First-principles data

BEEF-vdW predicts that a neutral lanthanum antisite on the aluminum site (La$_{Al}$) (4-fold site) in La$_{2}$Pt$_{4}$Al$_{3}$Sn (P$\bar{4}$m2) (30-atom cell) has an average DOS within approximately ±0.4 eV of the Fermi level of 0.602 states/eV per atom.
HSE06 predicts that Ag$_{2}$Zn$_{5}$Al (I4/mmm) has an average DOS within approximately ±0.4 eV of the Fermi level of 0.247 states/eV per atom.
HSEsol gives a lead substitutional on iron (Pb$_{Fe}$) (site 2 of 2) in hexagonal BaFeO$_{3}$ (1 in 6) (remark: doubtful: the cell isn't fully relaxed) an average DOS within approximately ±0.4 eV of the Fermi level of 0.000 states/eV per atom, a total spin moment m$_{s}$ of the cell of 18 μ_B and a maximum local spin moment of 3.980 μ_B.
PBEsol predicts that Nb$_{2}$Cr$_{3}$C$_{2}$ (C2/m) has an average DOS within approximately ±0.4 eV of the Fermi level of 0.650 states/eV per atom, a Voigt–Reuss–Hill shear modulus of 140.4 GPa, a Young's modulus E in the Hill approximation of 363.3 GPa, a maximum zone-centre vibrational frequency of the computational cell of 568.2 1/cm, a Poisson's ratio (Voigt–Reuss–Hill average) of 0.294 and a longitudinal wave velocity of the polycrystalline aggregate of 7.729 km s⁻¹.
r²SCAN predicts that an oxygen substitutional on carbon (O$_{C}$) in V$_{4}$Au$_{2}$CN (P$\bar{3}$m1) (1 in 4) has an average DOS within approximately ±0.4 eV of the Fermi level of 0.663 states/eV per atom.
HSE06 predicts that Pt$_{2}$Ga$_{3}$ (C2/m) has an average DOS within approximately ±0.4 eV of the Fermi level of 0.186 states/eV per atom.
HSE06 gives a neutral calcium vacancy (V$_{Ca}$) (6-fold site) in Ca$_{3}$Pd$_{2}$ (P4/mbm) (30-atom cell) an average DOS within approximately ±0.4 eV of the Fermi level of 0.402 states/eV per atom.
TASK gives VMo$_{2}$NbS$_{8}$ (Cm) an average DOS within approximately ±0.4 eV of the Fermi level of 0.476 states/eV per atom.
r2SCAN+SOC gives a neutral silver antisite on the niobium site (Ag$_{Nb}$) in a sheet of TaNbAgS$_{4}$ (28-atom cell) an average DOS within approximately ±0.4 eV of the Fermi level of 0.391 states/eV per atom.
r²SCAN predicts that Y$_{2}$AlCo$_{3}$ (R$\bar{3}$m) has an average DOS within approximately ±0.4 eV of the Fermi level of 1.015 states/eV per atom.
LDA gives SrMg4Pd2 (P42/mnm) an average DOS within approximately ±0.4 eV of the Fermi level of 0.422 states/eV per atom.
r²SCAN gives a zirconium substitutional on titanium (Zr$_{Ti}$) in Ti$_{2}$NbIn (Fm$\bar{3}$m) (1 in 16) an average DOS within approximately ±0.4 eV of the Fermi level of 0.923 states/eV per atom.
HISS predicts that a strontium substitutional on barium (Sr$_{Ba}$) in Ba$_{2}$Mg$_{3}$Ag (R$\bar{3}$m) (1 in 8) has an average DOS within approximately ±0.4 eV of the Fermi level of 0.727 states/eV per atom.
MGGAC gives neutral interstitial argon (Ar$_{i}$) in Zr$_{3}$SnTe$_{8}$ (P6$_{3}$mc) (24-atom cell) an average DOS within approximately ±0.4 eV of the Fermi level of 0.317 states/eV per atom.
HISS predicts that a platinum substitutional on gold (Pt$_{Au}$) (site 3 of 3) in Sc$_{3}$NiAu$_{2}$ (P$\bar{3}$m1) (8.33% Pt) has an average DOS within approximately ±0.4 eV of the Fermi level of 0.488 states/eV per atom.
OFR2 gives Ta$_{3}$WC$_{3}$ (R3m) an average DOS within approximately ±0.4 eV of the Fermi level of 0.399 states/eV per atom.
PBEsol predicts that F substituting for O (next to 1 Ir and 5 Li) in Li4IrO5 (I4/m) (20% F) (remark: doubtful: the average over energy may be far from the value at the Fermi level itself, and can even change the other way) has an average DOS within approximately ±0.4 eV of the Fermi level of 0.461 states/eV per atom.
r²SCAN predicts that an aluminum substitutional on arsenic (Al$_{As}$) (site 2 of 2) in Y$_{8}$GeAs$_{4}$S$_{3}$ (R$\bar{3}$m) (1 in 8) has an average DOS within approximately ±0.4 eV of the Fermi level of 0.253 states/eV per atom.
MS-B86bl predicts that YSi$_{3}$ (I4/mmm) has an average DOS within approximately ±0.4 eV of the Fermi level of 0.352 states/eV per atom.
r²SCAN gives a neutral In-on-Y antisite (14-fold site) in Y6RhIn2 (P-62m) (27-atom cell) an average DOS within approximately ±0.4 eV of the Fermi level of 1.067 states/eV per atom.
MVS gives an aluminum substitutional on silicon (Al$_{Si}$) (next to 1 Si and 3 Sn) in Sn$_{3}$Si$_{2}$ (Cm) (1 in 12) an average DOS within approximately ±0.4 eV of the Fermi level of 0.133 states/eV per atom.
HSE06 gives a neutral tantalum antisite on the aluminum site (Ta$_{Al}$) (site 1 of 2) in TaIr$_{5}$Al$_{4}$ (P4/mmm) (40-atom cell) an average DOS within approximately ±0.4 eV of the Fermi level of 0.143 states/eV per atom.
PBEsol gives Mg$_{2}$Zr$_{2}$Ti (I4/mmm) an average DOS within approximately ±0.4 eV of the Fermi level of 0.746 states/eV per atom.
HSE06 predicts that a niobium substitutional on antimony (Nb$_{Sb}$) (site 1 of 2) in Y$_{8}$Sb$_{3}$Te$_{4}$ (C2/m) (1 in 6) (remark: doubtful: the average over energy may be far from the value at the Fermi level itself, and can even change the other way) has an average DOS within approximately ±0.4 eV of the Fermi level of 0.406 states/eV per atom.